We ran harmonic transition-state theory on r²SCAN+rVV10//rev-vdW-DF2 on the reaction CCHCHCHC* + O* → CCHCHCC* + OH* on the Ir(211) surface (remark: the same calculation in rev-vdW-DF2 missed its lab check on barriers) and found that its log10 of the forward rate coefficient in s⁻¹ per surface site at 200 °C, for unit coverages of the reactants is -6.6, its log10 of the forward rate coefficient in s⁻¹ per surface site at 300 °C, for unit coverages of the reactants is -2.9, its log10 of the forward rate coefficient in s⁻¹ per surface site at 400 °C, for unit coverages of the reactants is -0.4 and its log₁₀(k_−1/s⁻¹), reverse step, per site with θ = 1 for each reacting adsorbate, T = 300 °C is -2.0.
When the gas-phase dissociative electron attachment e⁻ + Mo(NtBu) → Mo⁻ + NtBu is calculated with PBE0-D3(BJ)//ωB97X-D3(BJ) (remark: not checked against measurements; a ground state's spin is unsure), the thermochemical onset at 0 K is 2.62 eV.